Q: What does GGA-PBEsol give for beta-Ge3N4 (P63/m) (+1.5% uniaxial strain along [0001])?
A: The hole effective mass mh* harmonically averaged over directions is 1.580 m₀, the total energy per atom referenced to zero strain is 2.906 meV/atom and the uniaxial stress (tension positive) is 5.285 GPa.

Q: What does r²SCAN give for an atomically thin sheet of NiCl2 (nickel chloride)?
A: The largest atomic spin magnetic moment is 1.596 μ_B.

Q: What does PBEsol+U give for NdS (Fm-3m) (+1.2% uniaxial strain along [001])?
A: The net magnetization is 1.62 Bohr magnetons per atom.

Q: What does GW (G0W0@PBE) give for ordered MoS0.5Se1.5 (P-6m2, No. 187) (-1.5% equibiaxial strain in (0001))?
A: The calculated smallest direct gap is 1.472 eV.

Q: What does HSE give for an atomically thin sheet of CuBr (copper(I) bromide) (at the lattice parameters of CuI)?
A: The calculated electronic band gap is 3.19 eV.

Q: What does PET-OMAD-S (machine-learned potential) give for ordered Cd0.5Hg0.5S (P3m1, No. 156) (-3.6% equibiaxial strain in (10-10))?
A: The lowest ω_opt(Γ) (< 0 if imaginary) is 25.87 1/cm.

Q: What does PET-OMAD-S (machine-learned potential) give for B1 lithium chloride (-1% equibiaxial strain in (110))?
A: The lowest ω_opt(Γ) (< 0 if imaginary) is 199.9 1/cm.

Task: estimate the GGA-PBE result for orthorhombic chromium vanadate (under uniaxial strain of -0.5% in the [001] direction) (remark: doubtful).
Answer: hole effective mass mh* harmonically averaged over directions 1.896 m₀